Simulation summary

We ran MS2 on tetragonal GaB$_{2}$P$_{3}$ [I$\bar{4}$m2] and found that its formation enthalpy is -0.28 eV atom⁻¹.

We ran DFT (PBE) on LaLuTa2O8 [C2] and found that its formation enthalpy is -3.26 eV atom⁻¹.

We ran DFT (PBE) on orthorhombic NbScCa$_{2}$O$_{6}$ [Pmm2] (remark: doubtful: it includes the strain energy of another functional's geometry) and found that its formation enthalpy is -3.03 eV atom⁻¹.

We ran r2SCAN meta-GGA on monoclinic ordered PbSi$_{0.5}$Ge$_{1.5}$ [Cm] and found that its formation enthalpy is 0.20 eV atom⁻¹.

When rhombohedral VHfO$_{4}$ [R$\bar{3}$m] is calculated with DFT (PBEsol), the formation enthalpy is -2.81 eV atom⁻¹.

We ran optB88-vdW on orthorhombic Sn$_{2}$In$_{2}$Ag [Fmm2] (remark: doubtful: it includes the strain energy of another functional's geometry) and found that its formation enthalpy is 0.10 eV atom⁻¹.

We ran DFT-LDA on hexagonal ordered W$_{0.5}$Mo$_{0.5}$NCl [P$\bar{6}$m2] (remark: doubtful: it includes the strain energy of another functional's geometry) and found that its formation enthalpy is -0.17 eV atom⁻¹.

When monoclinic dicalcium ferrite [Cc] is calculated with PBE+U, the formation enthalpy is -2.46 eV atom⁻¹. In the lab, Ca2Fe2O5 (Pnma) shows a formation enthalpy of -511.3 kcal/mol (298 K).